{"compound": "ordered Hf₀.₅Zr₀.₅O₂", "space_group": "Pc, No. 7", "system": "Au_Hf, polar orthorhombic phase, Hf and Zr in alternate (001) planes, charge 0, spin 1/2, about C1 symmetry, nucleus: Zr with 7 O at 2.02 to 2.26 Å, 2.13 Å from the atom with the most spin", "method": "PBEsol on HSE06 geometries", "remark": "hardly checked against measurements for such a metal; the isotropic part is numerically unsure by about 3 MHz; the isotropic part lacks core polarization", "⁹¹Zr isotropic hyperfine coupling constant [MHz]": 5.88}
{"compound": "monoclinic ZrO2", "space_group": "P21/c", "system": "Ge on Zr's site next to Sr on Zr's site, charge -1, spin 1/2, about C1 symmetry, nucleus: Zr with 7 O at 2.00 to 2.36 Å, 2.15 Å from the atom with the most spin", "method": "r2SCAN on HSE06 geometries", "remark": "this charge is never the stable one; the isotropic part is numerically unsure by about 3 MHz; the isotropic part lacks core polarization; in a test radical the isotropic part was over 25% off the all-electron value", "⁹¹Zr isotropic hyperfine coupling constant [MHz]": 11.2}